First-principles data

PBEsol gives WZrSi2 (Imm2) a mean density of states in a window of roughly ±0.2 eV centred on EF of 0.380 states/eV per atom, an average vF of 5.260 10⁵ m/s, an isotropically averaged Drude plasma energy of 4.483 eV and an orientation-averaged ρλ product of 14.77 10⁻¹⁶ Ω m².

PBEsol gives TiRuCuSn (I-4m2) (fixed TiRuIrSn cell) a mean density of states in a window of roughly ±0.2 eV centred on EF of 1.013 states/eV per atom, an average vF of 1.731 10⁵ m/s, an isotropically averaged Drude plasma energy of 2.638 eV, an ab-plane unscreened plasma frequency of 2.830 eV, a Drude plasma frequency for light polarized along c of 2.205 eV and an orientation-averaged ρλ product of 13.39 10⁻¹⁶ Ω m².